Computed values

With transition-state theory on optB88-vdW//r2SCAN+rVV10, we obtain for the reaction O-H* + RuCp2 → O-Ru(C5H5)* + CpH (RuCp2 = bis(cyclopentadienyl)ruthenium) at a full inhibitor layer of (dimethylamino)trimethylsilane (bound by SiMe3(NMe2) + H* → SiC3H9* + C2H7N; 2.8 per nm²), less one molecule per cell, on amorphous SiO2 with 4.1 OH per nm² (1.45 nm² cell, gas at 10 Pa) (remark: not checked against measurements; one patch of a glass that a learned potential made; the slab has a lower form; with estimated vibrations) an Arrhenius activation energy of the surface reaction starting from the adsorbed state at 250 °C of 2.10 eV, a log10 of the first-order rate constant for reaction of the adsorbed species, in s⁻¹, at 250 °C of -8.7, a log10 of the rate constant of the reverse reaction in s⁻¹ at 250 °C of 3.0, an Arrhenius activation energy for desorption of the gaseous product at 250 °C of 1.49 eV, a log10 of the rate coefficient for desorption of the gaseous product in s⁻¹ at 250 °C of 3.6 and a log10 of the reactive sticking coefficient at 250 °C of -17.5.
Calculations on the reaction Mo(C6H6)2 → C12H11Mo* + H* (by C-H scission) on clean Ru(0001) (surface cell area 1.01 nm², p = 10 Pa) with transition-state theory on optB88-vdW//r2SCAN+rVV10 (remark: r2SCAN+rVV10 missed its lab check on sticking probabilities; crowded by its periodic images; the adsorbed molecule has a nearly broken bond) yield an Arrhenius activation energy of the surface reaction starting from the adsorbed state at 250 °C of 1.01 eV and a log10 of the first-order rate constant for reaction of the adsorbed species, in s⁻¹, at 250 °C of 4.2.
With transition-state theory on optB88-vdW//r2SCAN+rVV10, we obtain for the reaction O-H* + HfCl4 → O-HfCl3* + HCl at a full inhibitor layer of trimethoxy(propyl)silane (bound by Si(nPr)(OMe)3 + H* → SiC5H13O2* + CH4O; 1.8 per nm²), less one molecule per cell, on TiN(111) with a full monolayer of O at the next-layer N lattice sites and 1/3 ML H bonded to O (surface cell area 1.62 nm², p = 10 Pa) (remark: not checked against measurements; with estimated vibrations) an Arrhenius activation energy of the surface reaction starting from the adsorbed state at 250 °C of 0.62 eV, a log10 of the first-order rate constant for reaction of the adsorbed species, in s⁻¹, at 250 °C of 7.1, a log10 of the rate constant of the reverse reaction in s⁻¹ at 250 °C of 3.3, an Arrhenius activation energy for desorption of the gaseous product at 250 °C of 0.31 eV, a log10 of the rate coefficient for desorption of the gaseous product in s⁻¹ at 250 °C of 11.4 and a log10 of the reactive sticking coefficient at 250 °C of 0.0.
Calculations on the reaction Hf(NMe2)4 → C8H23HfN4* + H* (by C-H scission; Hf(NMe2)4 = tetrakis(dimethylamido)hafnium) at a full inhibitor layer of 3-hexyne (bound by hexyne → C6H9* + ½ H2; 2.7 per nm²), less one molecule per cell, on clean Cu(111) (surface cell area 1.48 nm², p = 10 Pa) with transition-state theory on rev-vdW-DF2//r2SCAN+rVV10 (remark: not checked against measurements; an unconfirmed saddle; the inhibitors move aside, over an unknown barrier; with estimated vibrations) yield an Arrhenius activation energy of the surface reaction starting from the adsorbed state at 250 °C of 1.05 eV, a log10 of the first-order rate constant for reaction of the adsorbed species, in s⁻¹, at 250 °C of -0.2, a log10 of the rate constant of the reverse reaction in s⁻¹ at 250 °C of 11.1 and a log10 of the reactive sticking coefficient at 250 °C of -13.2.
Calculations on the reaction [C4H9S]* + Ru(tmm)(CO)3 → [C4H9S]Ru(tmm)(CO)2* + CO (Ru(tmm)(CO)3 = tricarbonyl(trimethylenemethane)ruthenium) at a full inhibitor layer of butanethiol (bound by BuSH + OH* → C4H9S* + H2O; 3.3 per nm²) on amorphous HfO2 with 6.7 OH/nm² (surface cell area 1.19 nm², p = 10 Pa) with transition-state theory on ωB97M-V//r2SCAN+rVV10 (remark: not checked against measurements; an unconfirmed saddle; one patch of a glass that a learned potential made; with estimated vibrations) yield an Arrhenius activation energy of the surface reaction starting from the adsorbed state at 250 °C of 1.61 eV, a log10 of the first-order rate constant for reaction of the adsorbed species, in s⁻¹, at 250 °C of -1.8, a log10 of the rate constant of the reverse reaction in s⁻¹ at 250 °C of 4.0 and a log10 of the reactive sticking coefficient at 250 °C of -12.9.
With transition-state theory on rev-vdW-DF2//r2SCAN+rVV10, we obtain for the reaction Ge-H* + SiMe3(NMe2) → Ge-SiMe3* + HNMe2 (SiMe3(NMe2) = (dimethylamino)trimethylsilane) on H-passivated Ge(100)-2×1 with each dimer atom bonded to one H (surface cell area 1.28 nm², p = 10 Pa) (remark: this method missed its lab check on sticking probabilities) an Arrhenius activation energy of the surface reaction starting from the adsorbed state at 250 °C of 0.89 eV, a log10 of the first-order rate constant for reaction of the adsorbed species, in s⁻¹, at 250 °C of 2.4, a log10 of the rate constant of the reverse reaction in s⁻¹ at 250 °C of 2.8 and a log10 of the reactive sticking coefficient at 250 °C of -11.2.
With transition-state theory on r2SCAN+rVV10, we obtain for the reaction [C4H10O3P]* + Mo(PhEt)2 → [C4H10O3P]Mo(PhEt)* + PhEt (Mo(PhEt)2 = bis(ethylbenzene)molybdenum) at a full inhibitor layer of butylphosphonic acid (bound by BuPO3H2 + OH* → PC4H10O3* + H2O; 5.4 per nm²), less one molecule per cell, on amorphous Al2O3 with 7.2 OH/nm² (surface cell area 1.11 nm², p = 10 Pa) (remark: not checked against measurements; crowded by its periodic images; from a constrained structure, not a true saddle; one patch of a glass that a learned potential made; the products lie above the transition state; the reference layer relaxed to a lower form; the slab has a lower form; with estimated vibrations) an Arrhenius activation energy of the surface reaction starting from the adsorbed state at 250 °C of 2.43 eV, a log10 of the forward prefactor in s⁻¹ at 250 °C, with the adsorbed state as the initial state of 12.2 and a log10 of the first-order rate constant for reaction of the adsorbed species, in s⁻¹, at 250 °C of -11.2.
With transition-state theory on r2SCAN+rVV10, we obtain for the reaction [C2H3O2]* + Mo(cht)(CO)3 → [C2H3O2]Mo(cht)(CO)2* + CO (Mo(cht)(CO)3 = tricarbonyl(cycloheptatriene)molybdenum) at a full inhibitor layer of acetic acid (bound by AcOH → C2H3O2* + ½ H2; 7.4 per nm²) on clean W(110) (surface cell area 1.48 nm², p = 10 Pa) (remark: not checked against measurements; an unconfirmed saddle; with estimated vibrations) an Arrhenius activation energy of the surface reaction starting from the adsorbed state at 250 °C of 1.55 eV, a log10 of the forward prefactor in s⁻¹ at 250 °C, with the adsorbed state as the initial state of 9.4, a log10 of the first-order rate constant for reaction of the adsorbed species, in s⁻¹, at 250 °C of -5.5, a log10 of the rate constant of the reverse reaction in s⁻¹ at 250 °C of 9.9 and a log10 of the reactive sticking coefficient at 250 °C of -18.1.
With transition-state theory on HSE06-D3(BJ)//r2SCAN+rVV10, we obtain for the reaction N-H* + SiPh(OMe)3 → N-SiPh(OMe)2* + MeOH (SiPh(OMe)3 = trimethoxy(phenyl)silane) on amorphous Si3N4 with surface densities of 4.3 NH2 and 4.3 NH per nm² (surface cell area 1.16 nm², p = 10 Pa) (remark: r2SCAN+rVV10 missed its lab check on sticking probabilities; its edge-sharing tetrahedra may be unusually reactive; one patch of a glass that a learned potential made; the adsorbed and transition states count from slightly different forms of the surface; the slab has a lower form) an Arrhenius activation energy of the surface reaction starting from the adsorbed state at 250 °C of 1.20 eV and a log10 of the first-order rate constant for reaction of the adsorbed species, in s⁻¹, at 250 °C of -0.7.
With transition-state theory on r2SCAN+rVV10, we obtain for the reaction SiH2(NEt2)2 → C8H21N2Si* + H* (by C-H scission; SiH2(NEt2)2 = bis(diethylamino)silane) at a full inhibitor layer of butanethiol (bound by BuSH → C4H9S* + ½ H2; 5.9 per nm²) on clean Mo(110) (surface cell area 1.54 nm², p = 10 Pa) (remark: not checked against measurements; from a constrained structure, not a true saddle; with estimated vibrations) an Arrhenius activation energy of the surface reaction starting from the adsorbed state at 250 °C of 4.91 eV, a log10 of the forward prefactor in s⁻¹ at 250 °C, with the adsorbed state as the initial state of 11.7, a log10 of the first-order rate constant for reaction of the adsorbed species, in s⁻¹, at 250 °C of -35.6 and a log10 of the reactive sticking coefficient at 250 °C of -50.6.